Computed values

crystal, case, functional, normal stress σn (ε = 0%) [GPa], normal stress σn (ε = 3%) [GPa], normal stress σn (ε = 6%) [GPa], normal stress σn (ε = 9%) [GPa], normal stress σn (ε = 12%) [GPa], normal stress σn (ε = 15%) [GPa]
W_Cu substitutional defect at the Σ5(210)[001] STGB in fcc Cu, "one W atom per 0.14 nm² of boundary, pulled along its normal at 0 K with the lateral lattice held, 30-site bicrystal 3.6 Å across at its narrowest with boundaries 12 Å apart, strain counted from the clean bicrystal's length, tension positive", RPBE, -2.4, 2.9, 7.3, 10.7, 13.2, 14.9